First-principles data

r2SCAN gives Ga4SiO8 (C2/m) (remark: without LO-TO splitting) a top zone-centre optical mode of 870 cm^-1.